At the r2SCAN level, the C interstitial at the coincidence-lattice interface between Si-terminated CoSi₂(111) and Ru(0001) (area per solute 0.86 nm², surface cell ratio 7:13, relative rotation 5.2°, residual Ru strain 2% / 2%) (remark: not checked against measurements; an idealized interface, with no sites tried inside the Ru; it's nearly two separate defects in one place; the conductor would break within itself first) shows a free-surface segregation energy from its most stable form, which pushes one Co off its site into an interstice, in bulk CoSi2 (negative if bound) (solute on the Ru fracture surface) of -2.60 eV.